crystal & space group & system & functional & remark & CBM effective mass [m₀] & experiment \\
\hline
C$_{6}$H$_{6}$N$_{2}$O$_{4}$S & Cc & [001]–[010] shear strain: +1.5% & HSE06+D3 & doubtful & 4.68 & - \\
YAlCl6 & C2 & +1% biaxial strain in the (001) plane & rev-vdW-DF2 & doubtful & 1.17 & - \\
InAlSi$_{2}$S$_{6}$ & P312 & - & r²SCAN+D3(BJ) & - & 0.26 & - \\
brookite TiO$_{2}$ & - & - & r2SCAN & - & 1.35 & TiO2 (anatase, I41/amd): electron mass 1 m_e (single crystal) \\
AuNCO & R-3 & lattice parameters set to AgNCO values & r²SCAN+D3(BJ) & - & 1.17 & - \\
NaSb$_{3}$O$_{4}$Br$_{2}$ & Amm2 & - & r2SCAN & - & 0.59 & - \\
C$_{22}$H$_{14}$N$_{2}$ & P2$_{1}$/c & under 2 GPa pressure & r²SCAN+rVV10 & - & 1.30 & - \\
CaSi$_{2}$O$_{5}$ & Cmcm & - & PBEsol & - & 0.53 & - \\
C$_{4}$H$_{9}$N & P2$_{1}$/c & - & r²SCAN+rVV10 & - & 1.21 & - \\
C10H8N2S2 & P21/c & at 3 GPa & rVV10 & - & 1.15 & - \\
K$_{2}$BaCd$_{2}$Te$_{4}$ (potassium barium cadmium telluride) & C2/m & - & PBEsol & - & 0.20 & - \\
SO2 & Aea2 & at 2 GPa & TM & - & 2.22 & - \\